ordered Ga0.5Al1.5O3 [R3], +2% [0001] uniaxial strain / PET-MAD-S 1.6 (machine-learned potential) / E_strain 4.352 meV atom⁻¹ / σ (uniaxial, tension positive) 7.826 GPa